Crystal & Symmetry & Theory & Remark & top zone-centre optical mode [cm^-1] \\
\hline
Ag$_{2}$CuSn & P2$_{1}$/m, no. 11 & PET-OMAD-S (machine-learned potential) & without LO-TO splitting & 182 \\
CoCu$_{2}$ & C2/m, no. 12 & PET-OMat-S (machine-learned potential) & without LO-TO splitting & 273 \\
SnGeSb2Te5 & Cm & PET-OMat-S (machine-learned potential) & without LO-TO splitting & 144 \\
Pt2STe & R3m & LDA & without LO-TO splitting & 270 \\
PdNiGeSi & P2$_{1}$/m, no. 11 & GGA-PBEsol & without LO-TO splitting & 363 \\
WMoGe2Si2 & C2/m & PET-MAD-S 1.6 (machine-learned potential) & without LO-TO splitting & 372 \\
Cd$_{4}$ZnTe$_{5}$ & R3m, no. 160 & GGA-PBEsol & without LO-TO splitting & 183 \\
Li3LaCSe & P3m1 & GGA-PBE & without LO-TO splitting & 498 \\
PbSn4Se5 & I4/mmm & MACE-MPA-0 (machine-learned potential) & without LO-TO splitting & 153 \\
HfNb3Ti2C6 & C2/m & PET-OMat-S (machine-learned potential) & without LO-TO splitting & 710 \\
FePd$_{3}$ & Pmmm, no. 47 & GGA-PBE & without LO-TO splitting & 208 \\
WCrSi$_{4}$ & C2/m, no. 12 & SevenNet-l3i5 (machine-learned potential) & without LO-TO splitting & 452 \\
SnSi$_{2}$Ge$_{3}$ & I$\bar{4}$m2, no. 119 & GGA-PBEsol & without LO-TO splitting & 386 \\
ScIn$_{3}$Te$_{4}$ & I$\bar{4}$2m, no. 121 & LDA & without LO-TO splitting & 228 \\
Li$_{2}$NbBiO$_{6}$ & R$\bar{3}$, no. 148 & r²SCAN & without LO-TO splitting & 773 \\
InCu$_{3}$O$_{2}$ & R$\bar{3}$m, no. 166 & MACE-MPA-0 (machine-learned potential) & without LO-TO splitting & 610 \\
CdZnCl$_{4}$ & C2/m, no. 12 & PET-OMAD-S+D3(BJ) (machine-learned potential) & without LO-TO splitting & 250 \\
La$_{3}$ScGe$_{3}$ & P$\bar{6}$m2, no. 187 & r²SCAN & without LO-TO splitting & 249 \\
zinc metatitanate & Pna2$_{1}$, no. 33 & r²SCAN & without LO-TO splitting & 777 \\
MoCrC$_{2}$ & P$\bar{3}$m1, no. 164 & SevenNet-0 (machine-learned potential) & without LO-TO splitting & 658 \\
Si$_{9}$C & Imm2, no. 44 & GGA-PBEsol & without LO-TO splitting & 728 \\
PdAuSn$_{8}$ & C222, no. 21 & GGA-PBE & without LO-TO splitting & 147 \\
Hf$_{3}$ZrS$_{5}$Se$_{3}$ & Pm, no. 6 & PET-MAD-S 1.6+D3(BJ) (machine-learned potential) & without LO-TO splitting & 318 \\
VNiF & R3m, no. 160 & GGA-PBE & without LO-TO splitting & 458 \\
Sc$_{2}$In$_{2}$AlN$_{5}$ & C2/m, no. 12 & MACE-MPA-0 (machine-learned potential) & without LO-TO splitting & 573 \\
Ti2AgCu & P4mm & GGA-PBEsol & without LO-TO splitting & 303 \\
Ti$_{3}$CoPd$_{2}$Ge$_{3}$ & Amm2, no. 38 & PET-OMat-S (machine-learned potential) & without LO-TO splitting & 277 \\
CoNiGeSi & P2$_{1}$, no. 4 & PET-OMat-S (machine-learned potential) & without LO-TO splitting & 369 \\
NbWMo$_{2}$ & Cmm2, no. 35 & GGA-PBE & without LO-TO splitting & 245 \\
AgAl$_{5}$ & P2/m, no. 10 & PET-OMat-S (machine-learned potential) & without LO-TO splitting & 301 \\
Ga$_{2}$CS & R3m, no. 160 & GGA-PBE & without LO-TO splitting & 618 \\
AuAlGa & F$\bar{4}$3m, no. 216 & PET-MAD-S 1.6 (machine-learned potential) & without LO-TO splitting & 215 \\